a learned potential, Reuss's bound at 300 K, on a structure that the potential relaxed and DFT didn't run on MgReN3 (magnesium rhenium nitride) [Cc, no. 9] finished: Reuss-averaged bulk modulus BR at 300 K (ML potential) = 65.3 GPa